Calculated properties

ScIr2CuB2 (Cmmm) | PET-OMat-S (machine-learned potential) (remark: without LO-TO splitting) | highest phonon wavenumber at q = 0 (without LO–TO splitting): 628 1/cm
HfTaNb (#107) | r2SCAN | atomic volume: 19.4 Å³ per atom
ordered Mg0.4Cd0.6Se (#119), (001) biaxial strain, ε = +1% | PBEsol (remark: without LO-TO splitting) | highest phonon wavenumber at q = 0 (without LO–TO splitting): 303 1/cm
LaAuZnSb2 (#156) | r²SCAN0 | calculated band gap Eg: 1.01 eV
Cu2MnSnTeSe3 (#8) | SevenNet-0 (machine-learned potential) | atomic volume: 25.6 Å³ per atom
Rb2PdF2IBr (#6) | HLE16 | calculated band gap Eg: 0.81 eV
FeIr2Rh (#119), at p = 4 GPa | r2SCAN | net spin moment: 0.90 Bohr magnetons per atom
Ba2Al4Si3Ge (#115) | r2SCAN | enthalpy of formation: -0.29 eV per atom